{"compound": "Ge7Sn3", "space_group": "Imm2", "method": "PET-MAD-S 1.6 (machine-learned potential)", "remark": "without LO-TO splitting", "highest-frequency Γ mode without LO–TO splitting [cm⁻¹]": 259}